formation of Si(OH)4 and HfCl(OH)3 from HCl and Si(OH)3(OHf(OH)3) in an aqueous medium, 1 M undissociated species in pure water, implicit solvent only / ωB97M-V/SMD//B3LYP-D4 (remark: checked against only a few measurements) / change in Gibbs energy on reaction at 25 °C: -26.4 kJ/mol / electronic reaction energy: -26.3 kJ/mol